First-principles data

- YZr2Ni3Al3 [Imm2]: MACE-MPA-0 (machine-learned potential) cell volume per atom 16.7 Å^3/atom